Computed values

Within LAK on r²SCAN geometries, an O atom (bonded to 2 In and 1 Zn; to 3 In and 1 Zn without the defect; 2.73 Å from the defect) at an O vacancy with one H 4.4 Å away (charge -1; as H on metal; the missing O was bonded to 3 In; the metals nearest to the vacant site are In at 1.5 Å, In at 2.2 Å, Ga at 2.5 Å, In at 2.7 Å and In at 3.5 Å) in a-InGaZnO (In:Ga:Zn = 3:1:2) (remark: such values missed their lab check; a learned potential made the glass; it may ionize in a larger cell; metals trap two of the electrons, and in HSE06 such forms are almost never as stable as charge +1; includes a lasting rearrangement of the glass) is found to have a C_Q(¹⁷O) of 1.37 MHz. An O atom (bonded to 1 In and 2 Ga; 3.39 Å from the defect) (the lower in coupling of 2 such) at interstitial H (charge -1; as a hydroxyl; nearest metals Ga at 2.6 Å, Ga at 2.6 Å, Ga at 2.7 Å, Ga at 2.8 Å and Ga at 3.0 Å) in amorphous In-Ga oxide (In:Ga = 1:5) was studied in LAK on r²SCAN geometries (remark: such values missed their lab check; a learned potential made the glass; metals trap two of the electrons, and in HSE06 such forms are almost never as stable as charge +1; includes a lasting rearrangement of the glass), where its C_Q(¹⁷O) equals 4.05 MHz. An O atom (bonded to 3 In and 1 Ga; 3.77 Å from the defect) at an O vacancy with one H 4.1 Å away (charge -1; as H on metal; the missing O was bonded to 1 In and 2 Ga; the metals nearest to the vacant site are In at 1.6 Å, In at 1.6 Å, In at 2.9 Å, In at 3.2 Å and Ga at 3.5 Å) in amorphous In-Ga-O with In:Ga = 2:1 was studied in LAK on r²SCAN geometries (remark: such values missed their lab check; a learned potential made the glass; metals trap two of the electrons, and in HSE06 such forms are almost never as stable as charge +1), where its C_Q(¹⁷O) equals 3.47 MHz. Within LAK on r²SCAN geometries, an O atom (bonded to 2 In and 2 Zn at 1.99 to 2.16 Å) in a-InGaZnO (In:Ga:Zn = 1:3:6) (pristine structure from quench run 8) (remark: such values missed their lab check; a learned potential made the glass) is found to have a C_Q(¹⁷O) of -1.75 MHz. Within HSE06 on r²SCAN geometries, an O atom (bonded to 4 In; 3.68 Å from the defect) at an O vacancy holding two H (charge +2; as one H on metal and a hydroxyl; the missing O was bonded to 3 In; nearest metals In at 1.9 Å, In at 2.3 Å, In at 2.7 Å, Zn at 3.3 Å and Zn at 3.4 Å) in amorphous In-Zn-O with In:Zn = 1:1 (remark: such values missed their lab check; a learned potential made the glass; includes a lasting rearrangement of the glass; the sign means little, as η is near 1) is found to have a C_Q(¹⁷O) of -1.00 MHz. Within DFT-r2SCAN, an O atom (bonded to 4 In; to 3 In without the defect; 3.81 Å from the defect) at an O vacancy (charge 0; the missing O was bonded to 4 In; nearest metals In at 2.0 Å, In at 2.1 Å, In at 2.5 Å, In at 2.7 Å and Ga at 3.4 Å) in amorphous In-Ga-Zn oxide (In:Ga:Zn = 4:1:1) (remark: such values missed their lab check; a learned potential made the glass) is found to have a C_Q(¹⁷O) of 3.12 MHz and an electric field gradient asymmetry parameter of 0.71. Within r²SCAN with semicore states, an O atom (bonded to 2 In and 1 Ga at 1.85 to 2.07 Å) in amorphous In-Ga-O with In:Ga = 1:2 (pristine structure from quench run 3) (remark: such values missed their lab check; a learned potential made the glass) is found to have a C_Q(¹⁷O) of 4.50 MHz. Within DFT-r2SCAN, an O atom (bonded to 3 In; 3.98 Å from the defect) at an O vacancy holding one H (charge -1; as H on metal; the missing O was bonded to 4 In; nearest metals In at 1.9 Å, In at 2.2 Å, In at 2.4 Å, In at 2.4 Å and In at 3.4 Å) in amorphous form of In<sub>2</sub>O<sub>3</sub> (remark: such values missed their lab check; a learned potential made the glass; it may ionize in a larger cell; metals trap two of the electrons, and in HSE06 such forms are almost never as stable as charge +1; includes a lasting rearrangement of the glass) is found to have a C_Q(¹⁷O) of 4.99 MHz and an electric field gradient asymmetry parameter of 0.41. Within HSE06 on r²SCAN geometries, an O atom (bonded to 3 In and 1 Zn; 2.91 Å from the defect) at interstitial H (charge +1; as a hydroxyl; nearest metals Zn at 2.4 Å, In at 2.6 Å, Zn at 2.7 Å, In at 2.7 Å and In at 2.8 Å) in amorphous In-Zn oxide (In:Zn = 5:1) (remark: such values missed their lab check; a learned potential made the glass) is found to have a C_Q(¹⁷O) of 1.77 MHz. An O atom (bonded to 2 Ga and 1 Zn; 2.89 Å from the defect) at an O vacancy holding two H (charge +2; as one H on metal and a hydroxyl; the missing O was bonded to 3 Ga; nearest metals Ga at 1.9 Å, Ga at 2.0 Å, Ga at 2.1 Å, Zn at 3.0 Å and Ga at 3.1 Å) in amorphous Ga-Zn-O with Ga:Zn = 5:1 was studied in LAK on r²SCAN geometries (remark: such values missed their lab check; a learned potential made the glass), where its C_Q(¹⁷O) equals 6.06 MHz. Within DFT-r2SCAN, an O atom (bonded to 3 In and 1 Zn; 3.41 Å from the defect) at interstitial H (charge +1; as a hydroxyl; nearest metals Zn at 2.5 Å, Zn at 2.5 Å, Ga at 2.5 Å, In at 2.7 Å and In at 3.2 Å) in a-InGaZnO (In:Ga:Zn = 2:1:2) (remark: such values missed their lab check; a learned potential made the glass) is found to have a C_Q(¹⁷O) of 2.42 MHz and an electric field gradient asymmetry parameter of 0.33. An O atom (bonded to 3 Ga and 1 Zn at 1.85 to 2.34 Å) in amorphous Ga-Zn-O with Ga:Zn = 2:1 (pristine structure from quench run 5) was studied in r²SCAN with semicore states (remark: such values missed their lab check; a learned potential made the glass), where its C_Q(¹⁷O) equals 3.28 MHz. Within DFT-r2SCAN, an O atom (bonded to 1 In and 2 Ga; 2.91 Å from the defect) at an O vacancy with one H 3.9 Å away (charge -1; as H on metal; the missing O was bonded to 1 Ga and 3 Zn; the metals nearest to the vacant site are Ga at 1.6 Å, Zn at 1.6 Å, Ga at 2.0 Å, Ga at 3.2 Å and Ga at 3.3 Å) in a-InGaZnO (In:Ga:Zn = 1:3:2) (remark: such values missed their lab check; a learned potential made the glass; it may ionize in a larger cell; metals trap two of the electrons, and in HSE06 such forms are almost never as stable as charge +1; the sign means little, as η is near 1) is found to have a C_Q(¹⁷O) of 4.49 MHz and an electric field gradient asymmetry parameter of 0.97. Within DFT-r2SCAN, an O atom (bonded to 2 In and 2 Zn; 3.27 Å from the defect) at an O vacancy (charge +2; the missing O was bonded to 1 In and 3 Zn; nearest metals Zn at 2.2 Å, In at 2.2 Å, Zn at 2.3 Å, Zn at 2.3 Å and In at 2.8 Å) in a-InGaZnO (In:Ga:Zn = 5:1:3) (remark: such values missed their lab check; a learned potential made the glass) is found to have a C_Q(¹⁷O) of -2.41 MHz and an electric field gradient asymmetry parameter of 0.87. Within DFT-r2SCAN, an O atom (bonded to 2 In, 1 Ga and 1 Zn; 2.48 Å from the defect) at an O vacancy with one H 2.3 Å away (charge -1; as H on metal; the missing O was bonded to 2 In and 2 Ga; the metals nearest to the vacant site are In at 1.8 Å, Ga at 2.2 Å, In at 2.4 Å, Ga at 2.4 Å and In at 2.8 Å) in amorphous In-Ga-Zn oxide (In:Ga:Zn = 3:2:1) (remark: such values missed their lab check; a learned potential made the glass; metals trap two of the electrons, and in HSE06 such forms are almost never as stable as charge +1) is found to have a C_Q(¹⁷O) of -3.17 MHz and an electric field gradient asymmetry parameter of 0.17. Within HSE06 on r²SCAN geometries, an O atom (bonded to 3 In; 2.05 Å from the defect) at interstitial H (charge +1; as a hydroxyl; nearest metals In at 2.4 Å, In at 2.6 Å, Ga at 2.8 Å, In at 2.8 Å and In at 3.0 Å) in amorphous In-Ga oxide (In:Ga = 3:1) (remark: such values missed their lab check; a learned potential made the glass; includes a lasting rearrangement of the glass) is found to have a C_Q(¹⁷O) of 6.11 MHz.